DFT-r2SCAN run on monoclinic HeSc₂Hf₃N₆ in C2/m finished: volume = 11.7 A^3/atom
r2SCAN+rVV10 run on rhombohedral PtSnI₆ in R-3, (10-11) facet finished: surface energy γ = 0.24 J m⁻²